DFT results

MoS2 (molybdenum disulfide) (P-6m2, No. 187)
functional: rev-vdW-DF2
median of the optical transition energies: 3.927 eV

ZnLa2PbO6 (R-3, No. 148)
functional: r2SCAN
median of the optical transition energies: 7.625 eV

skippenite (Bi2Se2Te) (R-3m, No. 166), uniaxial [0001] strain of +3.6%
functional: LDA
median of the optical transition energies: 2.237 eV
reciprocal of the direction-averaged inverse hole effective mass: 0.725 m0

Bi2S3 (bismuth sulfide) (P2_1/m, No. 11), keeping the Bi2Se3 lattice
functional: r²SCAN+D4
median of the optical transition energies: 3.637 eV

CaNbVO6 (Cm, No. 8)
functional: PBEsol
median of the optical transition energies: 6.110 eV

Ge5S2SeTe2 (I4mm)
functional: PBEsol
median of the optical transition energies: 1.363 eV

AlB4N5 (Imm2, No. 44)
functional: PBEsol
median of the optical transition energies: 11.09 eV

AuAlSnSe4 (C2, No. 5), ordered I-4 structure
functional: TASK
median of the optical transition energies: 5.164 eV

4H-tin disulfide (P6_3mc, No. 186), uniaxial [11-20] strain of +2%
functional: rev-vdW-DF2
median of the optical transition energies: 4.750 eV
E_strained − E_unstrained: 2.898 meV atom⁻¹
uniaxial tensile stress (negative in compression): 2.028 GPa

Ca2MgSi2O7 (P-421m)
functional: vdW-DF2
median of the optical transition energies: 10.89 eV

alpha-PbO2-type SnO2 (Pbcn), -1.2% uniaxial strain along [001]
functional: LAK
median of the optical transition energies: 10.28 eV

CsNa2CdF5 (Immm, No. 71)
functional: PBEsol
median of the optical transition energies: 12.72 eV

MgZnGa2Al2O8 (Imm2, No. 44)
functional: PBEsol
median of the optical transition energies: 10.57 eV

YbZnSbF (P4/nmm, No. 129)
functional: PBEsol
remark: 4f levels left out
median of the optical transition energies: 3.695 eV

Te2O3F2 (P-1, No. 2), uniaxial [100] strain of +1.2%
functional: rev-vdW-DF2
median of the optical transition energies: 6.333 eV
E_strained − E_unstrained: 0.076 meV atom⁻¹
uniaxial tensile stress (negative in compression): 0.413 GPa

Sc2VAsO8 (Amm2, No. 38), under biaxial strain of +1.5% in the (001) plane
functional: r2SCAN
median of the optical transition energies: 7.616 eV
E_strained − E_unstrained: 3.207 meV atom⁻¹
average of the two in-plane principal stresses (tension taken as positive): 2.817 GPa

La2Hf2O5Se2 (I4/mmm, No. 139)
functional: mBJ
median of the optical transition energies: 7.288 eV

antifluorite magnesium germanide, uniaxial [001] strain of +2%
functional: r2SCAN
median of the optical transition energies: 3.194 eV
E_strained − E_unstrained: 3.001 meV atom⁻¹
uniaxial tensile stress (negative in compression): 2.309 GPa

CuPN2 (I-42d, No. 122), under biaxial strain of +1.2% in the (001) plane
functional: r2SCAN
median of the optical transition energies: 8.389 eV
E_strained − E_unstrained: 2.142 meV atom⁻¹
average of the two in-plane principal stresses (tension taken as positive): 3.273 GPa

SbOBr (P4/nmm)
functional: HSE06+BSE
median of the optical transition energies: 5.097 eV

Ba3ZnSe4 (R-3c, No. 167), uniaxial [0001] strain of -0.8%
functional: PBEsol
median of the optical transition energies: 5.211 eV
E_strained − E_unstrained: 0.465 meV atom⁻¹
uniaxial tensile stress (negative in compression): -0.506 GPa

In2TeO6 (indium tellurate) (Cmce, No. 64)
functional: r2SCAN
median of the optical transition energies: 7.984 eV

Ca3Al3Sn2VO14 (P321, No. 150)
functional: r2SCAN
median of the optical transition energies: 7.610 eV

MgZnGeO4 (Cm)
functional: r2SCAN
median of the optical transition energies: 10.32 eV

In2GaAlN4 (Amm2, No. 38), uniaxial [100] strain of -1%
functional: AK13
median of the optical transition energies: 7.254 eV

KFeF6 (R-3, No. 148), keeping the KOsF6 lattice
functional: DD-r²SCANH
remark: doubtful: the result may have an error that comes from the set-up or the analysis
median of the optical transition energies: 9.716 eV

CaGa2Te4 (P-42m, No. 111)
functional: r2SCAN
median of the optical transition energies: 4.582 eV

ordered CdS0.8Se0.2 (I4/m, No. 87), under uniaxial strain of +2% in the [001] direction, other dimensions fixed
functional: r2SCAN
median of the optical transition energies: 4.771 eV
E_strained − E_unstrained: 2.698 meV atom⁻¹
uniaxial tensile stress (negative in compression): 2.371 GPa

AgAlTiSe4 (I-4)
functional: LDA
median of the optical transition energies: 3.167 eV

NaBaP (F-43m, No. 216)
functional: PBEsol
median of the optical transition energies: 3.551 eV
Poisson's ratio (Hill): 0.322
polycrystalline longitudinal sound velocity: 3.773 km/s
S-wave velocity of the polycrystalline material: 1.934 km/s
Debye temperature from elastic wave velocities: 203.4 K

CaAgSb (Pnma, No. 62)
functional: MVS
median of the optical transition energies: 3.339 eV

CaZnCdSeO6 (R3), on the lattice of CaZnCdTeO6
functional: PBEsol
median of the optical transition energies: 7.533 eV